First-principles data

polar orthorhombic (Pca21) ZrO2 with Ge on 6.25% of the cation sites, (111) film at +2% biaxial strain, one quasi-random Zr30Ge2O64 cell, uniform polarization reversal with oxygen crossing the cation planes, through Pbcm | HSE06 on r²SCAN+rVV10 geometries (remark: the polar phase is strongly distorted) | computed E$_{gap}$ (at the transition state): 5.04 eV
Sr$_2$TiO$_4$:Pb (Ruddlesden-Popper structure, 4 Pb in place of Sr per 4 f.u.), lowest-energy configuration found, relaxed to zero stress, space group P21/m | DD-PBE0 on r²SCAN+rVV10 geometries (remark: not checked against measurements) | computed E$_{gap}$: 3.54 eV
Y/Nb co-substituted Pca2₁ ZrO$_2$ (Y on 6.25% of cation sites, Nb on 6.25% of cation sites), zero external stress, single Zr$_{28}$Y$_2$Nb$_2$O$_{64}$ SQS cell, concerted ferroelectric switching via tetragonal geometry | HSE06 on r²SCAN+rVV10 geometries | computed E$_{gap}$ (at the transition state): 4.85 eV
anatase TiO2 with 1 W for Ti and 2 N for O in 8 formula units, lowest arrangement found, stress-free, space group Cm | HSE06 on r²SCAN+rVV10 geometries (remark: not checked against measurements) | computed E$_{gap}$: 2.84 eV
5-layer stack of InSe in AbbA BccB AbbA BccB AbbA stacking, stacking order: bottom → top, anions: uppercase | DFT (LDA) (remark: not checked against measurements) | computed E$_{gap}$: 0.59 eV
wurtzite GaN with Zn on 8.33% of the cation sites and Hf on 8.33% of the cation sites, (0001) film at 0% biaxial strain, one quasi-random Ga40Zn4Hf4N48 cell | DFT (LDA) (remark: the same calculation in HSE06 missed its lab check) | computed E$_{gap}$ (counting any defect levels): 1.79 eV
antipolar orthorhombic (Pbca) ZrO2 with Ca on 3.12% of the cation sites and compensating vacancies on 1.56% of the O sites, clamped to the polar phase's (001) plane at -1% biaxial strain, in its own lowest orientation, one quasi-random Zr31CaO63 cell | DFT (LDA) (remark: not checked against measurements) | computed E$_{gap}$ (counting any defect levels): 3.58 eV
Ga-doped anatase TiO$_2$ with 2 Ga substituting for Ti and 1 oxygen vacancy per 16 formula units, lowest-energy configuration found, relaxed to zero stress, space group P2/m | DD-PBE0 on r²SCAN+rVV10 geometries (remark: not checked against measurements; its symmetry isn't settled) | computed E$_{gap}$: 3.87 eV